Calculated properties

- monoclinic ReHfSe4 (P2/m): rSCAN (remark: doubtful: it includes the strain energy of another functional's geometry) enthalpy of formation -0.74 eV atom⁻¹